{"formula": "MgCd2Se3", "sg": "Imm2", "xc": "r2SCAN+rVV10 and r2SCAN", "hole-polaron mass m_pol [m_e]": 0.90}
{"formula": "Ti3C2N", "sg": "Immm", "xc": "DFT-r2SCAN", "largest gap in the vibrational density of states (VDOS) [cm-1]": 10}